Calculated properties

Calculations on Sc6BiO12 [R-3] with DFT (r2SCAN) yield a density of electronic states g(E) within roughly 0.4 eV on either side of the Fermi level of 0.574 states/eV per atom.
With SOGGA, we obtain for CaPt2B2C [I4/mmm] a density of electronic states g(E) within roughly 0.4 eV on either side of the Fermi level of 0.170 states/eV per atom.